- SiO2 (amorphous, dried, strained and exposed Si, free OH: 1.4/nm²), O atom (bonded to C, and to Si of the surface) of intact adsorbed tBuCOOH, adsorbate coverage of 0.69 per nm²: PBEsol ΔSCF on r²SCAN+rVV10 geometries (remark: its lab check passed, but had no case like this; one small patch, and a learned potential made the glass; the surface is metastable, as it has a lower form; at best metastable, as a reacted form is lower) binding energy E_b of the oxygen 1s level with respect to the vacuum level of the surface without adsorbates (calibrated to one measured line) 539.72 eV, O 1s CLS relative to the substrate component 1.55 eV